According to r2SCAN with HSE06 band edges, interstitial Mg in alpha-magnesium sulfate (in the growth that favours it most) (remark: further charges may be stable) has a formation energy with Fermi level in mid gap of 3.16 eV.

According to r²SCAN, a neutral Ga vacancy in Ga3AlO6 [R-3] (site 6c at 0 0 0.18, Ga-rich) has a formation energy of 9.75 eV.

At the HSE06 level, a tetragonal inverse spinel magnesium orthostannate(110) slab (terminated by a half layer of Mg, with MgO2 beneath, from the bulk band edges) shows an electron affinity of 2.58 eV.

According to HSE06, a F6 Ga2 Mn1(11-1) slab [C2/c, no. 15] (terminated by F (out of GaF4), with Ga, GaF3 (out of GaF4) and F beneath, from the bulk band edges) has an ionization potential of 8.05 eV.